We ran r2SCAN on ordered PtI<sub>0.5</sub>Br<sub>1.5</sub> (space group P1, no. 1) and found that its longest I bond length in the first coordination shell is 2.618 Å. When I8BrCl3 (space group P1) is calculated with r2SCAN+D3(BJ), the longest I bond length in the first coordination shell is 3.588 Å. When iodine trichloride (ICl<sub>3</sub>) (space group P-1, no. 2) (under 2 GPa pressure) is calculated with HSE06+D3, the longest I bond length in the first coordination shell is 2.347 Å and the (V − V<sub>0</sub>)/V<sub>0</sub> is -17.58 %. We ran HSE06+D3 on GeIBr<sub>2</sub> (space group C2/m, no. 12) (under 2 GPa pressure) and found that its longest I bond length in the first coordination shell is 2.475 Å and its (V − V<sub>0</sub>)/V<sub>0</sub> is -19.94 %. When Ba<sub>4</sub>PI<sub>4</sub>Br (space group C2/m, no. 12) (ε<sub>biax</sub> = +1.6% in the (100) plane) is calculated with r2SCAN, the longest I bond length in the first coordination shell is 3.636 Å and the strain along the (100) plane normal is -0.496 %. When MgSbSe2I (space group C2/m) (+0.8% uniaxial strain along [100]) is calculated with r2SCAN, the longest I bond length in the first coordination shell is 2.846 Å and the strain averaged over the two transverse directions is -0.142 %. When AlBr<sub>2</sub>I (space group P-1, no. 2) is calculated with r2SCAN+D3(BJ), the longest I bond length in the first coordination shell is 2.474 Å. We ran HSE06+D3 on ordered Sr<sub>0.5</sub>Ca<sub>0.5</sub>I<sub>2</sub> (space group P2/m, no. 10) (ε<sub>biax</sub> = -1% in the (100) plane) and found that its longest I bond length in the first coordination shell is 3.269 Å and its strain along the (100) plane normal is 0.819 %. We ran HSE06+D3 on YSeI (space group Pmmn, no. 59) (ε<sub>biax</sub> = -3% in the (001) plane) and found that its longest I bond length in the first coordination shell is 3.011 Å and its strain along the (001) plane normal is 4.174 %. When IBr (space group P21/c) (at 3 GPa) is calculated with rVV10, the longest I bond length in the first coordination shell is 2.962 Å and the (V − V<sub>0</sub>)/V<sub>0</sub> is -12.65 %. We ran HSE06+D3 on CaClI (space group C2/m, no. 12) (under 2 GPa pressure) and found that its longest I bond length in the first coordination shell is 3.099 Å and its (V − V<sub>0</sub>)/V<sub>0</sub> is -11.39 %. When SrIn<sub>2</sub>I<sub>4</sub> (space group C2/m, no. 12) (ε<sub>biax</sub> = -0.8% in the (010) plane) is calculated with r2SCAN+rVV10, the longest I bond length in the first coordination shell is 3.645 Å and the strain along the (010) plane normal is 0.691 %.